Computed values

magnesium mercury telluride (Mg$_2$Hg$_5$Te$_7$) in Cm, neutral V$_{\mathrm{Te}}$ center (site 1 of 7), 42-atom host supercell by vdW-DF3-opt2 => theoretical gap between filled and empty levels 0.000 eV
La$_2$Sn$_2$O$_7$ (lanthanum stannate) in Fd$\bar{3}$m, Cr$_{\mathrm{Sn}}$ center, on 1 of 8 sublattice sites by r²SCAN => theoretical gap between filled and empty levels 0.644 eV
CrAlF6 in P-31c, neutral F vacancy, 48-atom cell by HSE06 => theoretical gap between filled and empty levels 2.347 eV, net spin moment of the cell 19 μB, largest spin moment on one atom 3.257 μB
Li$_6$UO$_6$ (hexalithium uranate) in R$\bar{3}$m, Cl$_{\mathrm{O}}$ center, on 1 of 24 sublattice sites by DD-r2SCANH => theoretical gap between filled and empty levels 4.290 eV, net spin moment of the cell 1 μB, largest spin moment on one atom 1.107 μB
skutterudite iridium triarsenide, Ni$_{\mathrm{Ir}}$ center, on 1 of 8 sublattice sites by r²SCAN => theoretical gap between filled and empty levels 0.000 eV
alpha-As2Te3, Au substituting for Te (site 3 of 3), 1 of 18 replaced by LDA => theoretical gap between filled and empty levels 0.000 eV
lithium lanthanum iron oxide (LiLa$_2$FeO$_6$) in R$\bar{3}$, P$_{\mathrm{Li}}$ center, on 1 of 4 sublattice sites by HSE06 (remark: not the ground state) => theoretical gap between filled and empty levels 2.471 eV, net spin moment of the cell 14 μB, largest spin moment on one atom 3.436 μB
Li$_2$PbF$_6$ (lithium hexafluoroplumbate) in R3, Mg$_{\mathrm{Li}}$ center (site 1 of 2), on 1 of 8 sublattice sites by r²SCAN (remark: doubtful: a missing or small moment may come from starting with too little spin, or none) => theoretical gap between filled and empty levels 0.000 eV
As$_3$Ge$_2$Hg$_2$P in C2, S$_{\mathrm{As}}$ center (site 2 of 2), x_S = 16.7% by HSE06 => theoretical gap between filled and empty levels 0.000 eV
tin bismuth selenide (SnBiSe) in P3m1, neutral V$_{\mathrm{Bi}}$ center (next to 3 Bi and 3 Se), 24-atom host supercell by BEEF-vdW => theoretical gap between filled and empty levels 0.000 eV
La$_7$Rh$_3$ intermetallic in P6$_3$mc, Ni$_{\mathrm{Rh}}$ center, on 1 of 12 sublattice sites by HSE06 (remark: doubtful: the moment doesn't fit the electron count, so bands are partly filled on this k-mesh) => theoretical gap between filled and empty levels 0.000 eV, net spin moment of the cell 5.757 μB, largest spin moment on one atom 0.129 μB
beryllium mercury telluride (Be$_2$Hg$_5$Te$_7$) in Cm, neutral V$_{\mathrm{Te}}$ center (site 1 of 7), 42-atom host supercell by WC => theoretical gap between filled and empty levels 0.000 eV
InGa2AlSb4 in P-42m, neutral In vacancy, 32-atom cell by PBEsol => theoretical gap between filled and empty levels 0.000 eV
β-lead dioxide in P4$_2$/mnm, Fe$_{\mathrm{Pb}}$ center, on 1 of 8 sublattice sites by HSE06 (remark: doubtful: the moment doesn't fit the electron count, so bands are partly filled on this k-mesh) => theoretical gap between filled and empty levels 0.000 eV, net spin moment of the cell 3.75 μB, largest spin moment on one atom 3.526 μB
In3GaAl4P8 in Pm, neutral P vacancy (site 2 of 8), 32-atom cell by PBEsol+D3(BJ) => theoretical gap between filled and empty levels 0.000 eV
wolframite-type NiMoO4 in P2/c, Fe substituting for Mo, 1 in 4 by HISS (remark: not the ground state) => theoretical gap between filled and empty levels 1.214 eV, net spin moment of the cell 10 μB, largest spin moment on one atom 2.981 μB